Calculated properties

Calculations on SrPb₂Hf₂S₇ (Cmc2₁) with r2SCANh yield a net magnetization of 0.00 μB/atom.
With DFT (PBEsol), we obtain for NbSi₂ (Ccce) a net magnetization of 0.00 μB/atom.